{"compound": "NaLaSn2O6", "space_group": "#123", "method": "PBE+D3", "remark": "doubtful", "harmonic average of the effective mass of holes over crystal directions [mₑ]": 2.323}